DFT results

| Crystal | Case | Theory | Remark | Result |
|---|---|---|---|---|
| clean (0001) surface of ruthenium | C atom (bonded to 3 H and N; one of 2 alike) of intact adsorbed HNMe2, θ = 0.99 nm⁻² | PBEsol ΔSCF on r2SCAN+rVV10 geometries | not checked against measurements | core-level C 1s binding-energy shift (relative to C bonded to 3 H and N in gaseous HNMe2, after adding the adsorbate-free surface's work function) -0.80 eV |
| am-SiO$_{2}$ with a surface OH concentration of 4.1 per nm² | C atom (in a molecule with no bond to the surface; bonded to 2 C and N) of intact adsorbed aniline, θ = 0.69 nm⁻² | HSE06 ΔSCF on r2SCAN+rVV10 geometries | not checked against measurements; one small patch, and a learned potential made the glass; the surface is metastable, as it has a lower form | C 1s core-level shift relative to C bonded to N and 2 C in gas-phase aniline -0.14 eV |
| bare Pt(111) | C atom (in C5MoO5; bonded to O and Mo, and to Pt of the surface; one of 3 alike) of the adsorbed product of the step Mo(CO)6 → Mo(CO)5* + CO*, coverage 0.94 per nm² | PBEsol ΔSCF on r2SCAN+rVV10 geometries | not checked against measurements; the program warned about the relaxation's electronic state; the product may have lower forms | chemical shift ΔE$_{b}$ of the C 1s photoelectron line after adding the work function of the surface without adsorbates, taking C attached to O and Mo in gas-phase Mo hexacarbonyl as zero -2.04 eV |
| hydroxylated monoclinic HfO$_{2}$ ($\bar{1}$11) facet with 2.3 terminal OH and 2.3 μ-OH groups per nm² | C atom (in C3H9HfNO; bonded to 3 H and N) of the adsorbed product of the step (O)2Hf(NEtMe)2* + H2O → (O)2Hf(NEtMe)(OH)* + HNEtMe (earlier: Hf(NEtMe)4 binds at O-H and loses NEtMe as HNEtMe, then the grafted group loses NEtMe as HNEtMe to another O-H), θ = 0.76 nm⁻² | HSE06 ΔSCF on r2SCAN+rVV10 geometries | not checked against measurements; the product may have lower forms | XPS chemical shift of C 1s referenced to C bonded to 3 H and one N in TEMAHf vapor -0.12 eV |
| Mo(110) surface with a 1/2 ML (2×1) oxygen overlayer in threefold sites | C atom (in C2H5; bonded to 3 H and C) of reacted AlEt3 (split into C4H10Al (on O) and C2H5 (on Mo)), θ = 0.89 nm⁻² | r2SCAN ΔSCF on r2SCAN+rVV10 geometries | not checked against measurements; other products may be lower | core-level C 1s binding-energy shift (relative to C bonded to 3 H and C in gaseous AlEt3, after adding the adsorbate-free surface's work function) -1.07 eV; initial-state part of the C 1s shift (relative to C bonded to 3 H and C in gaseous AlEt3, after adding the adsorbate-free surface's work function) 1.23 eV; final-state (screening) part of the C 1s shift (relative to C bonded to 3 H and C in gaseous AlEt3, after adding the adsorbate-free surface's work function) -2.30 eV |
| bare CoSi2(111), ending in a Si-Co-Si trilayer | C atom (bonded to 3 H and N; one of 3 alike) of intact adsorbed NMe3, coverage 0.91 per nm² | r2SCAN ΔSCF on r2SCAN+rVV10 geometries | not checked against measurements | core-level C 1s binding-energy shift (relative to C bonded to 3 H and N in gaseous NMe3, after adding the adsorbate-free surface's work function) -0.19 eV; initial-state part of the C 1s shift (relative to C bonded to 3 H and N in gaseous NMe3, after adding the adsorbate-free surface's work function) 2.03 eV; final-state (screening) part of the C 1s shift (relative to C bonded to 3 H and N in gaseous NMe3, after adding the adsorbate-free surface's work function) -2.22 eV |
| β-Si3N4(0001) with 6.0 NH2 and 6.0 NH per nm² | C atom (bonded to 3 H and C; one of 8 alike) of intact adsorbed Ti(OiPr)4, coverage 0.67 per nm² | PBEsol ΔSCF on r2SCAN+rVV10 geometries | not checked against measurements | core-level C 1s binding-energy shift (relative to C bonded to 3 H and C in gaseous Ti(OiPr)4) -1.21 eV |
| Si(100)-(2×1), with one OH and one H on each dimer, and every OH on the same side of the row | C atom (in C4F5; bonded to 2 F and C; 1.9 Å above the adsorbate-free surface's top heavy atom) of reacted hexafluorobutadiene (split into C4F5 (on Si) and F (on Si)), coverage 0.85 per nm² | r2SCAN ΔSCF on r2SCAN+rVV10 geometries | not checked against measurements; other products may be lower; less sure, as electrons probably drifted into a level that the hole pulls down | C 1s core-level shift (CLS) from the line of C with bonds to 2 F and to C in gas-phase C$_{4}$F$_{6}$ -2.28 eV; relaxation contribution to the C 1s chemical shift, referenced to carbon bonded to 2 F and one C in the free C$_{4}$F$_{6}$ molecule -1.58 eV |
| Ir(111), with a quarter layer of O in fcc hollows (2×2) | C atom (in C2H3O; bonded to O and C, and to O of the surface) of reacted acetic acid (split into C2H3O (on Ir and O) and OH (on Ir)), coverage 0.98 per nm² | PBEsol ΔSCF on r2SCAN+rVV10 geometries | not checked against measurements; other products may be lower | C 1s core-electron binding energy shift (ΔCEBE) from C attached to 2 O and another C in an isolated AcOH molecule, with the adsorbate-free slab's work function added -2.43 eV |
| SiO$_{2}$ film on (1$\bar{1}$00)-oriented 4H-SiC | C atom (bonded to 1 O at 1.53 Å and 3 Si at 1.89 to 1.92 Å; 2.2 Å from the defect's centre; 1.1 Å into the 4H-SiC from the interface) at interstitial H (charge +1; 0.5 Å into the amorphous SiO2 from the interface) in a stack | PBEsol ΔSCF on HSE06 geometries | atoms' shifts narrowly missed their lab check; one small model of the interface | C 1s XPS peak shift toward higher binding energy relative to the mean line inside defect-free 4H-SiC 2.54 eV; initial-state contribution to the C 1s core-level shift relative to the mean line position inside defect-free 4H-SiC 2.27 eV; C 1s final-state shift with respect to the mean line in the interior of pristine 4H-SiC 0.27 eV |
| clean NiSi(010) (Pnma setting, b the shortest axis) | C atom (bonded to H, O and 2 C) of intact adsorbed iPrOH, θ = 0.89 nm⁻² | RPBE ΔSCF on r2SCAN+rVV10 geometries | not checked against measurements; the thin slab distorts; the surface is metastable, as it has a lower form | core-level C 1s binding-energy shift (relative to C bonded to H, O and 2 C in gaseous iPrOH, after adding the adsorbate-free surface's work function) -0.56 eV |
| hydroxylated α-Al$_{2}$O$_{3}$(0001) termination with 15.3 μ-OH/nm² | C atom (in C6H15O3Si; bonded to 2 H, O and C; one of 3 alike) of the adsorbed product of the step O-H* + Si(OEt)4 → O-Si(OEt)3* + EtOH, θ = 0.73 nm⁻² | PBEsol ΔSCF on r2SCAN+rVV10 geometries | not checked against measurements; the product may have lower forms | core-level C 1s binding-energy shift (relative to C bonded to 2 H, O and C in gaseous Si(OEt)4) -0.72 eV |
| diamond (C) | Zn substitutional, charge -2, atom: C with 3 C at 1.49 Å and 1 Zn at 1.79 Å, 1.8 Å from the defect | HSE06 ΔSCF on r2SCAN geometries | such values missed their lab check | C 1s core-level binding energy shift from the defect-free crystal -4.35 eV |
| clean (110) surface of tungsten | C atom (bonded to 3 F and C; C-F 1.34 to 1.35 Å, C-C 1.51 Å) of intact adsorbed hexafluoroacetylacetone (enol), θ = 0.88 nm⁻² | r2SCAN ΔSCF on r2SCAN+rVV10 geometries | not checked against measurements | core-level C 1s binding-energy shift (relative to C bonded to 3 F and C in gaseous Hhfac, 1.32, 1.34, 1.35 and 1.54 Å from its heavy neighbours, after adding the adsorbate-free surface's work function) -2.43 eV; initial-state part of the C 1s shift (relative to C bonded to 3 F and C in gaseous Hhfac, 1.32, 1.34, 1.35 and 1.54 Å from its heavy neighbours, after adding the adsorbate-free surface's work function) -0.15 eV; final-state (screening) part of the C 1s shift (relative to C bonded to 3 F and C in gaseous Hhfac, 1.32, 1.34, 1.35 and 1.54 Å from its heavy neighbours, after adding the adsorbate-free surface's work function) -2.28 eV |
| bare a-InGaZnO$_{4}$ | C atom (bonded to 3 H and O) of intact adsorbed MeOH, θ = 0.86 nm⁻² | PBEsol ΔSCF on r2SCAN+rVV10 geometries | not checked against measurements; one small patch, and a learned potential made the glass | C 1s ΔBE vs. C bonded to 3 H and O in MeOH gas 0.06 eV |
| clean (111) surface of copper | C atom (bonded to H and 2 N; C-N 1.32 to 1.34 Å) of intact adsorbed 1,2,4-triazole, θ = 1.14 nm⁻² | r2SCAN ΔSCF on r2SCAN+rVV10 geometries | not checked against measurements; a charge-transfer final state, so the main line may lie higher | core-level C 1s binding-energy shift (relative to C bonded to H and 2 N in gaseous triazole, 1.32 and 1.34 Å from its heavy neighbours, after adding the adsorbate-free surface's work function) -1.35 eV; final-state (screening) part of the C 1s shift (relative to C bonded to H and 2 N in gaseous triazole, 1.32 and 1.34 Å from its heavy neighbours, after adding the adsorbate-free surface's work function) -2.70 eV |
| clean (111) surface of rhodium | C atom (in C2H6N; bonded to 3 H and N; one of 2 alike) of reacted Sn(NMe2)4 (split into C6H18N3Sn (on Rh) and C2H6N (on Rh)), θ = 1.01 nm⁻² | PBEsol ΔSCF on r2SCAN+rVV10 geometries | not checked against measurements; other products may be lower | Fermi-referenced carbon 1s binding energy plus the adsorbate-free surface's work function, minus the 1s binding energy of carbon bonded to 3 H and N in gaseous Sn(NMe2)4 -0.48 eV |